At the DFT-r2SCAN level, Ti8N (space group P42/mnm) shows a cell volume per atom of 15.8 Å³ per atom.